DFT results

Compound  Symmetry  Theory  ΔHf [eV atom⁻¹]
RuBe₂  P-62m, no. 189  r2SCAN  -0.4
Li₃Ca₃AsP₂  P-62m, no. 189  r2SCAN  -1.2